Computed values

r²SCAN+rVV10 run on a single Mo adatom on Cu(100) under 3% of biaxial compression finished: distance to the nearest Cu atom (at its lowest site) = 2.61 Å, height above the clean surface's outermost atom (at its lowest site) = 1.96 Å, Bader charge (at its lowest site) = 0.38 e, magnitude of its Hirshfeld spin moment (at its lowest site) = 4.05 μB